Simulation summary

formula  space group  system  method  bulk modulus K [GPa]
monoclinic Se2Te  C2  -  rVV10  28
tetragonal N2OTaY  P4mm  at 10 GPa  GGA-PBEsol  201